Computed values

GGA-PBEsol gives Al₂In₃GaN₂As₄ in Cm, No. 8 (remark: doubtful: the cell and its end members may not have kept one structure) an enthalpy of mixing ΔH_mix from the Cm end members In₅GaN₂As₄ and Al₅GaN₂As₄ of 64.99 meV atom⁻¹.